DFT results

| Crystal | System | Method | Result |
|---|---|---|---|
| product complex formed when Hf(N(CH3)2)4 is protonolyzed by CH3OH in the gas phase to Hf(N(CH3)2)3(CH3O) and HN(CH3)2 | S = 0 | ωB97X-D3(BJ) | interatomic distance R(Hf-N) for the bond cleaved during the reaction 2.49 Å; Mayer bond order (MBO) of the Hf–N bond cleaved during the reaction 0.28; interatomic distance R(H-O) for the bond cleaved during the reaction 2.79 Å; Mayer bond order (MBO) of the H–O bond cleaved during the reaction 0.00; Hf-O internuclear distance for the bond formed in going from reactants to products 1.99 Å; MBO(Hf–O) for the bond formed during the reaction 0.96 |
| the transition state of the gas-phase silylation Hf(N(CH3)2)3Cp + SiH4 → Hf(N(CH3)2)2(SiH3)Cp + HN(CH3)2 | singlet path | ωB97X-D3(BJ) | interatomic distance R(Hf-N) of the cleaving bond 2.26 Å; Hf–N Mayer BO (bond being broken) 0.52; interatomic distance R(H-Si) of the cleaving bond 2.18 Å; H–Si Mayer BO (bond being broken) 0.47; r(Hf–Si) for the bond being formed 4.05 Å; Mayer bond index for the forming Hf-Si bond 0.21 |
| the product complex of the gas-phase protolysis Hf(N(CH3)2)4 + N2H4 → Hf(N(CH3)2)3(NH2NH) + HN(CH3)2 | singlet | ωB97X-D3(BJ) | interatomic distance R(Hf-N) for the bond cleaved during the reaction 2.49 Å; Mayer bond order (MBO) of the Hf–N bond cleaved during the reaction 0.27; interatomic distance R(H-N) for the bond cleaved during the reaction 3.02 Å; Mayer bond order (MBO) of the H–N bond cleaved during the reaction 0.00; Hf-N internuclear distance for the bond formed in going from reactants to products 2.12 Å; MBO(Hf–N) for the bond formed during the reaction 1.23 |
| the gas-phase protolysis HfF4 + (CH3)3CNH2 → Hf((CH3)3CNH)F3 + HF | - | ωB97X-D3(BJ) | length of the newly formed Hf–N bond in the first product 2.02 Å; Mayer bond order of the new Hf-N bond in the first product 1.08; Hirshfeld atomic charge of hafnium in product 1 0.90 e; H-F distance (new bond, second product) 0.93 Å; H-F Mayer BO (bond formed, product 2) 0.97 |